Task: estimate the r2SCAN result for AlRh₅Ca₂Si₂ [P4/mbm].
Answer: field gradient Vzz (Ca) 3.59 ×10²¹ V/m², field gradient's asymmetry (Ca) 0.76, quadrupole coupling size (Ca) 3.54 MHz, highest NQR line (Ca) 0.712 MHz, field gradient Vzz (Al) 1.37 ×10²¹ V/m² and field gradient's asymmetry (Al) 0.00

Q: What does r2SCAN give for CuSc₃N [Imma]?
A: The bulk modulus is 117 GPa.